Calculated properties

At the r²SCAN level, tetragonal ZrTaNb<sub>2</sub> in P4/mmm shows a field gradient Vzz (Zr) of -4.46 ×10²¹ V/m², a field gradient's asymmetry (Zr) of 0.00, a quadrupole coupling size (Zr) of 19.0 MHz, a highest NQR line (Zr) of 5.69 MHz, a field gradient Vzz (Ta) of 10.3 ×10²¹ V/m² and a field gradient's asymmetry (Ta) of 0.00.